r2SCAN on r2SCAN+rVV10 geometries gives reacted HBr (split into Br (on Cu) and H (on Cu)) on adsorbate-free Cu (111) facet (adsorption density 1.14 nm⁻²) (remark: other products may be lower) a WF after adsorption of 4.90 eV.
r2SCAN+rVV10 predicts that polar orthorhombic (Pca21) Hf0.5Zr0.5O2 with uncompensated vacancies on 6.25% of the O sites (stress-free, one quasi-random Hf16Zr16O60 cell) has an average Born effective charge of Hf of 5.32 e, an average Born effective charge of Zr of 4.92 e and an average Born effective charge of O of -2.73 e.
r2SCAN with HSE06 band edges gives a Mn interstitial (Mnᵢ) in β-gallium oxide (remark: a lower state may be missing; an unsure finite-size correction; such peaks were too low in GaN) a luminescence band maximum for radiative capture of an electron by the defect with charge +4 of 1.02 eV.
harmonic transition-state theory on RPBE//rev-vdW-DF2 predicts that the reaction Ta(N(CH3)2)3(NH2)* → Ta(N(CH3)2)3(NH)* + H* on N-terminated ε-TaN(10-11) has a base-10 logarithm of the forward reaction rate constant in s⁻¹ at 200 °C of 5.9, a base-10 logarithm of the forward reaction rate constant in s⁻¹ at 300 °C of 7.2, a base-10 logarithm of the forward reaction rate constant in s⁻¹ at 400 °C of 8.1 and a log10 of the site-normalized backward rate constant in s⁻¹ at unit coverages, 300 °C of -7.2.